Calculated properties

When GaAlTeS (P3m1, trigonal) is calculated with PET-OMAD-S+D3(BJ) (machine-learned potential) (remark: without LO-TO splitting), the highest phonon wavenumber at q = 0 (without LO–TO splitting) is 405 cm⁻¹.
When InSnBr3 (C2/m, monoclinic) is calculated with r2SCAN+SOC, the theoretical energy band gap is 1.77 eV.
We ran rVV10 on ThSe2Cl2 (C2/m, monoclinic) (+3% biaxial strain in the (001) plane) and found that its energy relative to the unstrained structure is 10.20 meV per atom and its avg. in-plane stress (+ = tension) is 1.797 GPa.
When In4N2S2Se (C2/m, monoclinic) is calculated with PET-OMat-S (machine-learned potential), the mean atomic volume is 20.9 Å^3/atom.
When Cd3Zn2Se2Te3 (Imm2) (+2% biaxial strain in the (010) plane) is calculated with Stillinger-Weber (force field), the energy relative to the unstrained structure is 6.173 meV per atom and the avg. in-plane stress (+ = tension) is 1.687 GPa.
When LaTeO3F (P-1, triclinic) (+1% uniaxial strain along [100], other dimensions held) is calculated with HSE06+BSE (remark: doubtful), the binding energy E_bind of the lowest momentum-direct exciton is 1.267 eV, the spectral position of the lowest-energy bright exciton is 3.886 eV and the index of refraction at 589 nm (excitons included) is 1.902.
We ran DFT-PBEsol on Ba4SeTe3 (Cmmm, orthorhombic) and found that its lowest zone-centre optic mode frequency (negative when imaginary) is 42.68 cm⁻¹, its average high-frequency dielectric constant is 6.108 and its n_avg (long-wavelength limit, mean over directions) is 2.471.
We ran DFT (r2SCAN) on MgNi2Al (P4/mmm) (+0.75% uniaxial strain along [110]) and found that its density of electronic states g(E) within roughly 0.2 eV on either side of the Fermi level is 0.536 states/eV per atom, its average v_F is 4.871 10⁵ m/s, its energy relative to the unstrained structure is 0.180 meV per atom and its uniaxial stress (tension positive) is 1.145 GPa.
We ran r2SCAN-L on InAl4AsPSb3 (Cm, monoclinic) and found that its alloy formation enthalpy from the Cm parent compounds InAl4As2Sb3 and InAl4P2Sb3 is 0.621 meV per atom.
When rhombohedral BaTiO3 (+2.25% uniaxial strain along [11-20], other dimensions held) is calculated with optB86b-vdW, the theoretical E_g^dir is 2.696 eV. Experimentally, unstrained BaTiO3 (tetragonal, P4mm) has a smallest direct gap of 3.13 eV (single crystal, 298 K, from k^2 extrapolation, optical absorption edge).
When Y3ScAs3S (Amm2) is calculated with PET-OMAD-S (machine-learned potential), the formation energy per atom is -1.70 eV atom⁻¹.
We ran DFT-PBEsol on Sr2Ca2Ru4SiGe3 (I4mm, tetragonal) and found that its density of electronic states g(E) within roughly 0.4 eV on either side of the Fermi level is 0.455 states/eV per atom.
We ran DFT (r2SCAN) on BeCd2Te3 (P3m1, trigonal) and found that its lowest zone-centre optic mode frequency (negative when imaginary) is 20.82 cm⁻¹, its average high-frequency dielectric constant is 7.331 and its n_avg (long-wavelength limit, mean over directions) is 2.708.
We ran hybrid DFT (HSE06) on Ga3AlAs3Sb (R3m, rhombohedral) and found that its m_e* is 0.07 m_0.
When Ba2SrMnReO8 (R3m, rhombohedral) is calculated with DFT (LDA) (remark: doubtful: it includes the strain energy of another functional's geometry), the formation energy per atom is -2.46 eV atom⁻¹.
When ZrPdGa (Cm, monoclinic) is calculated with DFT-PBEsol, the mean atomic volume is 16.7 Å^3/atom.
When In2Sb (P6_3/mmc, hexagonal) is calculated with r2SCAN+SOC, the formation energy per atom is 0.01 eV atom⁻¹.
When Nb4TeSe (Imma) is calculated with HSE06+D3(BJ), the mean atomic volume is 18.8 Å^3/atom.
We ran rVV10 on InGa2TeSSe (Cm, monoclinic) and found that its theoretical energy band gap is 0.31 eV.
When LiBiS2 (R-3m) (+0.75% biaxial strain in the (0001) plane) is calculated with DD-r2SCANH, the theoretical energy band gap is 2.16 eV.
When SrPdSb (P6_3/mmc, hexagonal) is calculated with DFT-PBEsol, the bulk modulus B_0 is 61 GPa.
When Pd9InSb2 (P-3m1, trigonal) (+2.25% shear strain between [0001] and [1-100]) is calculated with hybrid DFT (HSE06), the theoretical energy band gap is 0.00 eV.
We ran hybrid DFT (HSE06) on Ta2V3Fe (R-3m, rhombohedral) and found that its formation energy per atom is -0.04 eV atom⁻¹.
We ran HSE06+D3 on Zn2F3I (Cm, monoclinic) and found that its mean bond length between the Zn site and its 3 nearest neighbours is 1.945 angstrom.